DFT results

- Ni3LaP2 in C2/m, monoclinic: DFT (r2SCAN) mean Bader basin volume (La) 20.5 Å³, mean Bader basin volume (Ni) 11.5 Å³, mean Bader basin volume (P) 16.9 Å³
- RhRuMn6 in P4/mmm, tetragonal: DFT (r2SCAN) magnetisation 0.86 T, spin polarisation at Fermi level -13 %
- Mo2YLaC3 in Cm, monoclinic: DFT (r2SCAN) electrons per atom (filled shells, La 5d) 2.1, electrons per atom (filled shells, La 4f) 0.2, band centre from the Fermi level (filled shells, La 4f) -2.14 eV, electrons per atom (filled shells, Y 4d) 1.9, electrons per atom (filled shells, Mo 4d) 5.0, band centre from the Fermi level (filled shells, Mo 4d) -3.27 eV
- ScS2H in Cmc21, orthorhombic: r²SCAN+rVV10 hole density of states mass 0.90 m_e, effective density of valence states at 300 K 2.1e+19 per cm³, distance to the next valence band 0.16 eV
- Al2Rh3Mg in P4/mmm, tetragonal: DFT (r2SCAN) mean Bader charge (Mg) 1.59 e, mean Bader charge (Rh) -1.91 e, mean Bader charge (Al) 2.06 e
- Sm4N2S3 in C2/m, monoclinic: DFT (r2SCAN) hole mass (at 10° from the normal to the ab plane) 0.39 m_e, hole mass (along b) 1.3 m_e, hole mass (at 10° from a) 4.2 m_e
- CaZnS2O8 in C2/m, monoclinic: DFT (r2SCAN) formation energy -1.96 eV per atom
- Pt2Ru3W3 in Pmmm, orthorhombic: DFT (r2SCAN) interband ε2 (3 eV) 26, interband ε2 (5 eV) 12